Simulation summary

Crystal	Symmetry	Case	Functional	Result
ordered Ba0.5Sr0.5TiO3	#225	-	WC	formation enthalpy -3.38 eV per atom
NbNi5O8	#12	-	PBE+U	net magnetic moment μ 0.07 μ_B/atom
MnP-type iron monoarsenide	-	+2.4% biaxial strain in the (010) plane	DFT (PBE)	d_max from Fe to its first coordination shell 2.551 Å; (010) out-of-plane strain -1.993 %
HfSnO4	I41/a	-	DFT (r2SCAN)	formation enthalpy -2.82 eV per atom